Task: estimate the r²SCAN, for the best-conducting or the mean polarisation result for In₂Pd₂Mg [P-3m1, No. 164].
Answer: lowest plasmon energy for the most conductive or the average polarisation 12.18 eV